Computed values

MACE-MPA-0 (machine-learned potential) gives the AlHf4P (100) surface (space group I422) (9.8 Å thin film) a surface energy γ of 2.0 J m⁻².
MACE-MPA-0 (machine-learned potential) gives Co substituting for Rh in CeRh2Si2 (space group I4/mmm) (1 in 10) a substitution energy of 0.8 eV.
BEEF-vdW predicts that CoCuSn6 (space group R-3) (remark: doubtful: it includes the strain energy of another functional's geometry) has a heat of formation of 0.1 eV/atom.
r²SCAN predicts that a Pb-on-Sb substitution in Ga3Nb3Sb3Ti7 (space group P-62m) (1 out of 6) has a c of 5.287 Å, a doped-site bond distance d_avg, averaged over the 11 nearest neighbours of 2.923 Å and a ΔV/V (per-atom volumes) of 0.292 %.